First-principles data

r2SCAN predicts that Y₅S₄ (space group No. 166) has a real dielectric function ε1(633 nm) of -7.5 and an ε″(633 nm) of 4.9.
r²SCAN+rVV10 predicts that Sb-121 Mossbauer data on AlK₃Cs₆Sb₄ (space group No. 194) has an average Mössbauer isomer shift (IS) referenced to InSb of 0.93 mm/s.
r2SCAN predicts that In₃PtPdTi₃ (space group No. 174) has a formation enthalpy of -0.55 eV atom⁻¹.
r²SCAN+rVV10 gives SnGeSe₃ (space group No. 162) a volume of 26.0 Å³ per atom.